Simulation summary

| Compound | Symmetry | Method | States at the Fermi level [per eV per atom] |
|---|---|---|---|
| LaHfBi3 | Pbcm | r2SCAN+rVV10 | 0.40 |
| LaZrS3 | Pnma | r2SCAN meta-GGA | 0.30 |